[TM] MoMnCoZn (space group #216) (remark: doubtful: it includes the strain energy of another functional's geometry): formation energy = 0.1 eV/atom
[hybrid DFT (HSE06)] LaBi2O4Cl (space group P4/mmm), -0.5% biaxial strain in the (001) plane: electron effective mass = 0.29 m_e